- manganese cobalt germanide (Mn3Co4Ge) (I4/mmm, No. 139): r²SCAN strain at the best match to MgO(001) that keeps its symmetry 4.7 %, smallest cell that fits MgO(001) within 2% 71 Å², strain at the best simple match to MgO(001) that keeps its symmetry 4.7 %, strain at the best simple match to MgO(001) 4.7 %
- Mn3Co4Ga (I4/mmm): r²SCAN strain at the best match to MgO(001) that keeps its symmetry 5.0 %, smallest cell that fits MgO(001) within 2% 71 Å², strain at the best simple match to MgO(001) that keeps its symmetry 5.0 %, strain at the best simple match to MgO(001) 5.0 %
- PrFe4B4 (P42/n): r²SCAN strain at the best match to MgO(001) that keeps its symmetry 16.8 %, smallest cell that fits MgO(001) within 2% 230 Å², strain at the best simple match to MgO(001) that keeps its symmetry 16.8 %, strain at the best simple match to MgO(001) 16.8 %